Computed values

magnesium cadmium selenide (Mg₂CdSe₃) (No. 36), neutral Se vacancy defect (Vac_Se)
functional: r2SCAN+rVV10
change in net magnetic moment per vacancy: 0.00 Bohr magnetons

Y₂Pt₃In₅ intermetallic (No. 36), neutral Y vacancy defect (Vac_Y)
functional: r2SCAN
change in net magnetic moment per vacancy: 0.00 Bohr magnetons